Simulation summary

When the reaction O-GaEt(OH)* + H2O → O-Ga(OH)2* + C2H6 (co-reactant's ligand exchange; following O-H* + GaEt3 → O-GaEt2* + C2H6 and then O-GaEt2* + H2O → O-GaEt(OH)* + C2H6; the grafted Ga is bonded to one O and one OH of the surface) on α-cristobalite SiO2(101) with a single-silanol surface concentration of 4.9 × 10¹⁴ cm⁻² (lateral cell size 1.63 nm²) is calculated with r2SCAN+rVV10 (remark: includes a rearrangement of the surface), the zero-point correction to the adsorption energy before reaction is 0.13 eV.